We ran GGA-PBEsol on AgCdCuS2Se2Sn (P1) and found that its volume is 23.8 Å³ per atom.